First-principles data

r²SCAN+rVV10 gives Pm-3m LiTl(110) on F-43m BeS(110) a shortest interatomic distance across the interface of 2.32 angstrom and an interface dipole of -0.993 eV.